1. Co$_{3}$Ti$_{3}$SiGe$_{2}$ [No. 174]: LDA (remark: doubtful: it includes the strain energy of another functional's geometry) energy of mixing ΔE$_{mix}$ (reference states: TiCoGe and TiCoSi, both in space group P31m) 4.055 meV per atom